First-principles data

PBEsol predicts that orthorhombic-II HfO2 has a median optical transition energy of 8.775 eV. r2SCAN gives trigonal Al2ScLaO6 (No. 164) (+1.5% uniaxial strain along [11-20], other dimensions held) a median optical transition energy of 9.525 eV, a strain-induced change in total energy of 1.649 meV/atom and a uniaxial stress (+ tensile, − compressive) of 3.381 GPa. LDA predicts that orthorhombic CSe2 (No. 64) has a median optical transition energy of 3.244 eV. PBEsol gives orthorhombic MnLiO4 (No. 63) a median optical transition energy of 3.971 eV. PBEsol predicts that scheelite HfGeO4 (+2.4% biaxial strain in the (110) plane) has a median optical transition energy of 8.945 eV and an avg. in-plane stress (+ = tension) of 8.258 GPa. PBEsol predicts that triclinic AgScLu2O6 (No. 2) has a median optical transition energy of 5.319 eV. PBEsol gives tetragonal InScY2N4 (No. 119) a median optical transition energy of 4.281 eV. r2SCAN predicts that cubic Ga6Ba4O12S (No. 217) has a median optical transition energy of 9.123 eV.